{"formula": "Co2NiAl3", "sg": "P3m1, no. 156", "xc": "HISS", "magnetic moment per atom [μB/atom]": 0.56}